Formula  Space group  Case  Functional  Remark  Result
RbLi2InCl6  R-3  (11-20) surface, 6.4 Å film  PBEsol  -  surface energy 0.18 J m⁻²
MgNd2TiO6  P21/c  -  MS0  -  largest local spin magnetic moment μ_spin 2.532 μ_B
NbRu6Ti5  Immm  (001) slab, film thickness 6.5 Å  r²SCAN  -  electron work function 4.60 eV
LaAs2  P21/c  (001) surface, 5.1 Å film  r²SCAN  -  conduction band minimum below the vacuum level 3.29 eV
SrCa2PbTe4  P2/m  neutral H interstitial, 32-atom cell  PBEsol  -  theoretical largest eigenvalue gap in the neighborhood of the Fermi level 0.764 eV; theoretical occupied-unoccupied gap 0.098 eV
Hg2Se5Zn3  Cm  iron incorporated on the zinc sublattice (FeZn) (site 1 of 3), 1 out of 9  LDA  doubtful: it includes the strain energy of another functional's geometry  energy of substitution 1.70 eV
Nb4MoSi3  C2/c  -  HISS  -  DOS within ~0.4 eV of EF 0.440 states/eV per atom
KCrC4H4O10  C2/m  neutral oxygen vacancy (VO) (site 2 of 3), periodic cell with 40 atoms  PBEsol  -  theoretical largest eigenvalue gap in the neighborhood of the Fermi level 1.368 eV; theoretical occupied-unoccupied gap 1.368 eV
AlPd2SrZn  I-4m2  -  PET-OMat-S (machine-learned potential)  -  frequency of the lowest Γ-point optical mode (negative values denote imaginary frequencies) 82.99 cm^-1
AsIr4La2P3  P-4m2  neutral iridium vacancy (VIr) (site 3 of 3), periodic cell with 30 atoms  HSE12s  -  DOS within ~0.4 eV of EF 0.287 states/eV per atom
Ni2Si2Zr  I4/mmm  (100) slab, film thickness 5.6 Å  PBEsol  -  surface energy 2.51 J m⁻²
scheelite-type CaMoO4  -  (101) slab, film thickness 4.7 Å  PET-OMAD-S (machine-learned potential)  -  surface energy 0.45 J m⁻²